{"formula": "BrCLaN2", "sg": "#11", "xc": "PET-OMat-S (machine-learned potential)", "formation enthalpy [eV atom⁻¹]": -1.2}